| Crystal | Symmetry | Functional | Atomic volume [Å3/atom] |
|---|---|---|---|
| LaBiO3 (lanthanum bismuth oxide) | R3c, No. 161 | HSE06 | 18 |
| Zn2PN3 | Cmc2_1, No. 36 | r²SCAN | 10 |